formula & space group & system & theory & remark & result \\
\hline
hafnium zirconium molybdenum nitride HfZrMoN$_3$ & P6$_3$mc & $\mathrm{O_{N}}$ (next to 3 Hf and 3 Mo), on 1 of 24 sublattice sites & HSE06 & - & mean density of states in a window of roughly ±0.4 eV centred on E$_F$ 0.284 states/eV per atom \\
beta-GaSe & P63/mmc & Fe substituting for Ga, 1 in 16 & rVV10 & - & net spin magnetic moment per cell 3.088 Bohr magnetons; max. atomic spin moment m$_s$ 2.835 Bohr magnetons \\
tantalum ruthenium cobalt silicide Ta$_2$RuCoSi$_2$ & R$\bar{3}$m & (11$\bar{2}$0) facet, 7.8 Å thick film & LDA & - & work function Φ 4.70 eV \\
Cs$_2$TeI$_4$ & I4/mmm & $\mathrm{Bi_{Te}}$, on 1 of 4 sublattice sites & PET-OMat-S (machine-learned potential) & - & substitutional energy -0.22 eV \\
intermetallic TiMo & Pmmn & (001) facet, 8.9 Å thick film & PBEsol & - & surface energy γ 2.32 J m⁻² \\
GeS$_2$ (germanium disulfide) & P4$_2$/nmc & $\mathrm{Re_{Ge}}$, on 1 of 8 sublattice sites & optB88-vdW & doubtful: it includes the strain energy of another functional's geometry & substitutional energy 1.16 eV \\
Ga6AlAsSb6 & Imm2 & neutral Al-on-Sb antisite (site 3 of 3), 28-atom cell, from the pure elements & HSE06 & doubtful: it includes the strain energy of another functional's geometry & formation energy 2.37 eV \\
P$_2$S$_7$ & P$\bar{1}$ & - & r2SCANh & - & calculated maximum bandgap in the neighbourhood of the Fermi energy 2.882 eV; calculated E$_{gap}$ (HOMO-LUMO) 2.882 eV \\
intermetallic Pd$_3$AgZn & C2/m & - & WC & - & mean density of states in a window of roughly ±0.4 eV centred on E$_F$ 0.492 states/eV per atom \\
cubic Ba2CoMoO6 & Fm-3m & point defect W_Mo, 1/4 substitution & HSE06 & - & net spin magnetic moment per cell 12 Bohr magnetons; max. atomic spin moment m$_s$ 2.743 Bohr magnetons \\
mercury zinc sulfide HgZn$_2$S$_3$ & P2$_1$ & - & PBEsol & doubtful: it relaxed to a cell whose proportions differ from the given one's by over 8% & compression modulus 71 GPa \\
PbBiSbO$_6$ & P312 & - & SCAN & - & m$_h$* (harmonic average over directions) 0.667 m0; mixing energy relative to PbSb$_2$O$_6$ and PbBi$_2$O$_6$ in the P$\bar{3}$1m structure 6.544 meV per atom \\
cesium silver fluoride Cs$_3$AgF$_4$ & Immm & - & SevenNet-0 (machine-learned potential) & - & average volume per atom 26.3 Å³ per atom \\
Al$_8$N$_2$P$_4$SbAs & Amm2 & - & r²SCAN & - & heat of formation -0.68 eV/atom \\
scandium rhodium cobalt silicide ScRhCoSi$_2$ & I$\bar{4}$m2 & (100) facet, 3.8 Å thick film & optPBE-vdW & - & mean density of states in a window of roughly ±0.2 eV centred on E$_F$ 0.831 states/eV per atom \\
InAsS3 & - & Si substituting for As in a sheet, 1 in 4 & MACE-MPA-0 (machine-learned potential) & - & substitutional energy -0.41 eV \\